Calculated properties

[r2SCAN, from the Fermi surface] V2GaC MAX phase: direction-averaged plasma frequency = 4.01 eV